Simulation summary

## (11-20)-oriented GaAlAsSb surface (R3m, rhombohedral), 6.3 Å thin film
rSCAN results
VBM depth below vacuum: 5.2 eV

## Mg2Hg (Pnma, orthorhombic), neutral Mg vacancy (site 1 of 2), simulation box of 24 atoms
PBEsol results
avg. 1NN radial relaxation around the defect (+ outward, − inward): -0.045 angstrom
largest host-atom relaxation distance: 0.223 angstrom

## In2Ga2AlN5 (R3m, rhombohedral), neutral Ga vacancy (site 2 of 2), simulation box of 40 atoms
LDA results
avg. 1NN radial relaxation around the defect (+ outward, − inward): 0.122 angstrom
largest host-atom relaxation distance: 0.138 angstrom

## GeSi2O6 (C2), Al substituting for Si, 25% Al
PBE results
calculated width of the largest electronic gap close to EF: 4.107 eV
calculated electronic gap between occupied and empty levels: 0.000 eV

## C15 NbCr2, Ti substituting for Cr, substitution level 1/16
SevenNet-0 (machine-learned potential) results
energy of substitution: 0.5 eV

## (11-20)-oriented MgCdS2 surface (P3m1, trigonal), 10.2 Å thin film
HSE06@PBE results
calculated bandgap: 3.3 eV

## (11-20)-oriented Al2PAs surface (R3m, rhombohedral), 9.9 Å thin film
revPBE+D3(BJ) results
electron affinity: 4.4 eV

## (100)-oriented Hg3In surface (Pmmn, orthorhombic), 5.7 Å thin film
PBE results
surface energy per unit area: 0.2 J m⁻²

## wurtzite AlP (P63mc), (10-10) surface, 16.7 Å film
PBE0@PBE results
electron affinity: 3.3 eV

## orthorhombic Ni2Si, neutral Si vacancy, 24-atom simulation cell, Ni-rich chemical potentials
PBEsol results
energy of formation: 0.7 eV

## Ge3Si3N8 (C2, monoclinic), neutral Ge vacancy (site 2 of 2), 28-atom host supercell, chemical potentials taken from the elemental phases
LDA results
remark: doubtful: it includes the strain energy of another functional's geometry
energy of formation: 9.3 eV

## SrPtAs (P63/mmc), (11-20) surface, 4.3 Å film
revPBE results
work function φ: 3.2 eV

## Sr2ZrRuO6 (C2/m)
r2SCAN results
magnetization M: 0.2 Bohr magnetons per atom

## Si5C3 (P-43m, cubic)
revPBE results
remark: doubtful
Voigt–Reuss–Hill shear modulus: 106.6 GPa
E_VRH: 260.0 GPa
Poisson's ratio from the Hill-averaged bulk and shear moduli: 0.219
empirically estimated Vickers hardness: 16.10 GPa
longitudinal sound velocity vl (polycrystalline): 10.19 km s⁻¹
transverse wave speed cT in a polycrystalline solid: 6.110 km s⁻¹

## TiWCS (P-6m2, hexagonal), Br substituting for S (next to 6 W), substitution level 1/8
PBEsol results
lattice parameter along the a axis: 3.169 angstrom
unit-cell edge length c: 11.52 angstrom
mean distance between the dopant and its 6 nearest neighbours: 2.752 angstrom
volumetric strain based on volume per atom: 1.765 %

## Ge3C (Cm, monoclinic), In substituting for Ge (site 1 of 12), substitution level 1/36
r2SCAN results
lattice parameter along the a axis: 6.283 angstrom
b-axis lattice constant: 3.628 angstrom
unit-cell edge length c: 24.35 angstrom
mean distance between the dopant and its 3 nearest neighbours: 2.360 angstrom
volumetric strain based on volume per atom: 0.410 %

## (111)-oriented face-centered cubic Au surface, 11.8 Å thin film
PBE results
work function φ: 5.2 eV
measured: work function = 5.3 eV (single crystal, (111) face)

## AgCuGa2Se4 (I-4, tetragonal), neutral Ag vacancy, simulation box of 32 atoms
vdW-DF results
calculated width of the largest electronic gap close to EF: 0.597 eV
calculated electronic gap between occupied and empty levels: 0.000 eV

## (100)-oriented t-HfO2 surface, 8.9 Å thin film
PBE results
calculated bandgap: 3.2 eV
measured: bulk HfO2 (phase not stated): band gap = 5.8 eV (approximate)

## W2Mo2Ge3Si5 (Amm2, orthorhombic)
r2SCAN results
density of states N(E) averaged over approximately EF ± 0.4 eV: 0.127 states/eV per atom

## pyrochlore La2Ti2O7, Sn substituting for Ti, substitution level 1/8
r2SCAN results
lattice parameter along the a axis: 10.47 angstrom
mean distance between the dopant and its 6 nearest neighbours: 2.073 angstrom
volumetric strain based on volume per atom: 1.102 %

## RbKSe3 (P1, triclinic), As substituting for Se (site 2 of 4), substitution level 1/18
PBEsol results
lattice parameter along the a axis: 6.582 angstrom
b-axis lattice constant: 6.532 angstrom
unit-cell edge length c: 7.617 angstrom
mean separation between the doped site and its nearest neighbour (NN): 2.408 angstrom
volumetric strain based on volume per atom: 1.296 %

## zinc-blende SiGe (F-43m)
LDA results
compression modulus: 86 GPa

## (010)-oriented monoclinic LaBO3 surface, 5.1 Å thin film
PBE results
calculated lowest direct band-gap energy E_dir: 3.685 eV

## InGa2Al2As5 (Cm, monoclinic)
PBE+D3 results
remark: doubtful: it includes the strain energy of another functional's geometry
formation energy: -0.4 eV/atom

## MgCdZn3Se5 (Imm2), (100) surface, 8.2 Å film
r2SCAN results
VBM depth below vacuum: 6.0 eV

## Ta2NbN3 (Amm2, orthorhombic)
PBEsol results
remark: without LO-TO splitting
top zone-centre optical mode: 591 cm⁻¹

## (001)-oriented AgAl surface (I4_1/amd, tetragonal), 6.3 Å thin film
r2SCAN results
remark: doubtful: it includes the strain energy of another functional's geometry
surface energy per unit area: 1.1 J m⁻²

## SnSi3 (P3m1, trigonal)
PBE results
formation energy: 0.1 eV/atom

## wurtzite CuCl (P63mc), (10-10) surface, 9.7 Å film
PBEsol results
electron affinity: 4.2 eV

## NbWS4 (P-6m2)
r2SCAN results
remark: doubtful: the average over energy may be far from the value at the Fermi level itself, and can even change the other way
density of states N(E) averaged over approximately EF ± 0.4 eV: 0.349 states/eV per atom

## α-Si3N4 (P31c, trigonal)
PBE+D3(BJ) results
remark: doubtful: it includes the strain energy of another functional's geometry
formation energy: -1.2 eV/atom
measured: formation enthalpy = -828.9 kJ/mol (α)